DFT results

Task: estimate the HSE06+D3 result for α-TiNBr.
Answer: calculated band gap 1.6 eV